DFT results

We ran r²SCAN+U+rVV10 on C4H6CoO6 in P2_1/c, monoclinic and found that its elastic constant (C11) is 43.3 GPa, its elastic constant (C12) is -0.3 GPa, its elastic constant (C13) is 14.4 GPa, its elastic constant (C22) is 13.4 GPa, its elastic constant (C23) is 6.0 GPa and its elastic constant (C33) is 58.9 GPa.
When Sc6As5S in C2/m, monoclinic is calculated with DFT-r2SCAN, the elastic constant (C11) is 177 GPa, the elastic constant (C12) is 46.9 GPa, the elastic constant (C13) is 57.8 GPa, the elastic constant (C22) is 177 GPa, the elastic constant (C23) is 58.3 GPa and the elastic constant (C33) is 165 GPa.
When Ba2AuSn in P4/mmm, tetragonal is calculated with DFT-r2SCAN, the elastic constant (C11) is 46.6 GPa, the elastic constant (C12) is 22.1 GPa, the elastic constant (C13) is 22.9 GPa, the elastic constant (C33) is 61.4 GPa, the elastic constant (C44) is 18.4 GPa and the elastic constant (C66) is 19.5 GPa.
We ran DFT-r2SCAN on Fe5Ga3Ge2 in Cmcm, orthorhombic and found that its elastic constant (C11) is 239 GPa, its elastic constant (C12) is 76.2 GPa, its elastic constant (C13) is 68.5 GPa, its elastic constant (C22) is 240 GPa, its elastic constant (C23) is 76.8 GPa and its elastic constant (C33) is 195 GPa.
We ran DFT-r2SCAN on ordered MgGa1.5Al1.5 in Pmmm, orthorhombic and found that its elastic constant (C11) is 114 GPa, its elastic constant (C12) is 45.7 GPa, its elastic constant (C13) is 43.6 GPa, its elastic constant (C22) is 107 GPa, its elastic constant (C23) is 48.5 GPa and its elastic constant (C33) is 85.0 GPa.
We ran DFT-r2SCAN on Zr5Sb3P in P63/mcm and found that its elastic constant (C11) is 228 GPa, its elastic constant (C12) is 87.0 GPa, its elastic constant (C13) is 77.6 GPa, its elastic constant (C33) is 150 GPa and its elastic constant (C44) is 56.4 GPa.
We ran DFT-r2SCAN on CaBi2O3(TeO3) in R3, rhombohedral and found that its elastic constant (C11) is 104 GPa, its elastic constant (C12) is 86.6 GPa, its elastic constant (C13) is 22.5 GPa, its elastic constant (C33) is 31.2 GPa, its elastic constant (C44) is 30.3 GPa and its elastic constant (C14) is -5.6 GPa.
When La10Se19 in P42/n is calculated with r²SCAN+rVV10, the elastic constant (C16) is -9.6 GPa.
When YMn4Si2 in Cmmm, orthorhombic is calculated with DFT-r2SCAN, the elastic constant (C11) is 188 GPa, the elastic constant (C12) is 83.3 GPa, the elastic constant (C13) is 26.9 GPa, the elastic constant (C22) is 174 GPa, the elastic constant (C23) is 47.5 GPa and the elastic constant (C33) is 193 GPa.
When La3NiGa in C2/m is calculated with DFT-r2SCAN, the elastic constant (C44) is 8.2 GPa, the elastic constant (C55) is 16.2 GPa, the elastic constant (C66) is 14.1 GPa, the elastic constant (C15) is -2.5 GPa, the elastic constant (C25) is 1.6 GPa and the elastic constant (C35) is 6.8 GPa.
We ran r²SCAN+U+rVV10 on C2H10Cr2N2O7 in C2/c, monoclinic and found that its elastic constant (C11) is 64.1 GPa, its elastic constant (C12) is 16.4 GPa, its elastic constant (C13) is 27.3 GPa, its elastic constant (C22) is 64.7 GPa, its elastic constant (C23) is 10.4 GPa and its elastic constant (C33) is 40.9 GPa.
We ran DFT-r2SCAN on Sr4PbPt4O11 in P-1 and found that its elastic constant (C45) is 0.3 GPa, its elastic constant (C46) is -2.9 GPa and its elastic constant (C56) is -2.7 GPa.